Computed values

r²SCAN+rVV10 and r²SCAN run on K2HgSnSe4 (I-42m) finished: Frohlich coupling strength for holes = 2.07, hole polaron binding energy = 42 meV, hole polaron effective mass = 1.5 m_e, average LO phonon energy = 19 meV
r²SCAN+rVV10 and r²SCAN run on chalcopyrite InAlAs2 (I-42d) finished: band center of the strongest IR absorption = 348 cm^-1, integrated intensity of the strongest infrared absorption band = 523 km/mol, total infrared absorption intensity = 1120 km/mol, max. polar LO freq. = 376 cm^-1
r²SCAN+U run on SrMnGe2O6 (C2/c, #15), at T = 300 K finished: lattice thermal conductivity = 4.5 W m-1 K-1, kL (no isotope scattering) = 4.6 W m-1 K-1, lattice thermal conductivity including grain-boundary scattering (100 nm grains) = 3.2 W m-1 K-1, phononic thermal diffusivity = 1.9 mm²/s, CV = 2.42 MJ/(m³ K), anharmonic phonon line width in % of frequency (heat-capacity-weighted average) = 2.0
DFT-r2SCAN run on BiZrO4 (P-1, #2), at T = 600 K finished: intragranular κ_lat along the a axis (grain size 100 nm) = 1.6 W m-1 K-1, intragrain lattice thermal conductivity along b for a grain size of 100 nm = 1.4 W m-1 K-1, intragrain lattice thermal conductivity along c for a grain size of 100 nm = 1.4 W m-1 K-1